Calculations on K4B10O19H4 in C2/c, no. 15 with r²SCAN shifted to the HSE06 gap yield a n∞ of 1.53, a clamped-ion dielectric permittivity ε(∞) of 2.33, a refractive index n (λ = 589 nm) of 1.54, a static electronic birefringence of 0.042, an optical anisotropy Δn (589 nm) of 0.043 and a constringence of 87.
With r²SCAN+rVV10, we obtain for CuKCs4O2S in P4/mmm, no. 123 a main component Vzz of the EFG tensor at O of 6.04 ×10²¹ V/m², an EFG asymmetry parameter η at the O site of 0.00, an absolute value of the nuclear quadrupole coupling constant of oxygen of 3.74 MHz, a highest-frequency O NQR line of 1.12 MHz, a main component Vzz of the EFG tensor at S of -1.77 ×10²¹ V/m² and an EFG asymmetry parameter η at the S site of 0.00.
Calculations on Cs2PuCl6 in Fm-3m with hybrid DFT (HSE06) yield a calculated band gap Eg of 3.15 eV.
With DFT (r2SCAN), we obtain for SrAl2H2 in P-3m1 a main component Vzz of the EFG tensor at Sr of 1.34 ×10²¹ V/m², an EFG asymmetry parameter η at the Sr site of 0.00, an absolute value of the nuclear quadrupole coupling constant of strontium of 9.92 MHz, a highest-frequency Sr NQR line of 1.65 MHz, a main component Vzz of the EFG tensor at Al of 1.87 ×10²¹ V/m² and an EFG asymmetry parameter η at the Al site of 0.00.
Calculations on MnMoV2B4 in Pmm2, no. 25 with DFT (r2SCAN) yield a per-atom electron population of the occupied B(2p) states of 2.6 and a band center ε_2p − EF of occupied B states of -4.92 eV.
Calculations on Y2Si in Pnma, no. 62 with DFT (r2SCAN) yield a volume per atom of 25.5 Å³/atom.
With DFT (r2SCAN), we obtain for BiAg5S6 in C2/m, no. 12 a resistivity–mean free path product along the worst axis of 78.4 ×10⁻¹⁶ Ω m².
With DFT (r2SCAN), we obtain for La12Ni6Al in Im-3 a plasma frequency of 2.11 eV, a Fermi velocity vF (rms) of 2.25 ×10⁵ m/s and a λ × ρ0 of 26.6 ×10⁻¹⁶ Ω m².
Calculations on MnCo2Li5O8 in P1, no. 1 with hybrid DFT (HSE06) yield a calculated band gap Eg of 2.77 eV.
Calculations on Pt12Co3Mn in P4/mmm, no. 123 with DFT (r2SCAN) yield a net magnetization of 0.87 μB per atom.
With r²SCAN+U, we obtain for LaCrO3 in Pnma an a-axis hole effective mass of 3.9 m_0, a mh* (∥ c) of 5.5 m_0 and a b-axis hole effective mass of 5.6 m_0.
With DFT (r2SCAN), we obtain for AlGa3Sc6 in P21/m, no. 11 a g(EF) of 0.62 per eV per atom.
With DFT (r2SCAN), we obtain for RbErSeO3Cl2 in P21/c, no. 14 an electron effective mass along the b axis of 3.3 m_0 and an electron effective mass along the a axis of 4.4 m_0.
Calculations on Ir4Mn in I4/m, no. 87 with DFT (r2SCAN) yield a volume per atom of 14.0 Å³/atom.
With DFT (r2SCAN), we obtain for Al2CuRh in Cmme, no. 67 a main component Vzz of the EFG tensor at Rh of -0.87 ×10²¹ V/m², an EFG asymmetry parameter η at the Rh site of 0.14, a main component Vzz of the EFG tensor at Cu of 2.09 ×10²¹ V/m², an EFG asymmetry parameter η at the Cu site of 0.86, an absolute value of the nuclear quadrupole coupling constant of copper of 11.1 MHz and a highest-frequency Cu NQR line of 6.20 MHz.
With r²SCAN+rVV10, we obtain for Cu2GeTe3 in P1, no. 1 a band center ε_5s − EF of occupied Te states of -12.00 eV, a per-atom electron population of the occupied Te(5p) states of 4.4 and a band center ε_5p − EF of occupied Te states of -3.62 eV.